Computed values

Al on Ga's site with added H near the interface of amorphous Al2O3 on β-Ga2O3(-201) (interface 1, 0.5 Å deep in β-Ga2O3) was studied in HSE06 (remark: one site in one model; not checked against measurements), where its binding energy (positive if bound) relative to interstitial H 4.3 Å into the β-Ga2O3 (Fermi level at the VBM of β-Ga2O3) equals 0.21 eV, its binding energy (positive if bound) relative to interstitial H 4.3 Å into the β-Ga2O3 (Fermi level at mid-gap of β-Ga2O3) equals 0.21 eV and its binding energy (positive if bound) relative to interstitial H 4.3 Å into the β-Ga2O3 (Fermi level at the CBM of β-Ga2O3) equals 0.21 eV.